DFT results

PBEsol ΔSCF on r2SCAN+rVV10 geometries gives a surface Ir atom (bonded to 9 Ir, and to S of the adsorbate; 0.1 Å above the adsorbate-free surface's top heavy atom; one of 2 alike) beside intact adsorbed SO2 on pristine Ir(111) (coverage 0.98 per nm²) an E$_B$(Ir 4f7/2) (E$_F$ = 0, calibrated to one experimental line) of 60.54 eV and an Ir 4f7/2 core-level shift with respect to the substrate line of -0.27 eV.